Calculated properties

## tetragonal Al4Cu3Rh (space group P4/mmm)
r2SCAN results
ρ: 6.404 g/cm^3
avg. NN distance rNN: 2.557 Å
cell length a: 2.991 Å
c lattice constant: 11.63 Å
mean bond length between the Rh site and its 14 nearest neighbours: 2.742 Å

## trigonal PtS6VZr (space group P3m1)
PBEsol results
average DOS within approximately ±0.2 eV of the Fermi level: 0.318 states/eV per atom
degree of spin polarisation around EF: 72.21 %
largest local spin magnetic moment μ_spin: 1.559 Bohr magnetons

## rhombohedral Cu3Se2 (space group R32)
r2SCAN results
ρ: 6.888 g/cm^3
avg. NN distance rNN: 2.458 Å
cell length a: 6.262 Å
c lattice constant: 7.425 Å
mean bond length between the Cu site and its 8 nearest neighbours: 2.571 Å
expt.: Cu3Se2 (umangite, P-421m): density 6.59 g/cm³ (X-ray density)

## monoclinic Al2GaZn2 (space group P2/m)
PET-OMat-S (machine-learned potential) results
E_f: 0.10 eV atom⁻¹